First-principles data

With rev-vdW-DF2, we obtain for atomic F/Cu(100), clean surface (coverage of 0.99 nm⁻²) a shortest F-Cu bond length between adsorbate and surface of 1.97 angstrom.